{"compound": "ScAlN2", "space_group": "P3m1", "system": "-1.2% uniaxial strain along [11-20]", "method": "GW (G0W0 from PBEsol)", "calculated band gap [eV]": 4.28}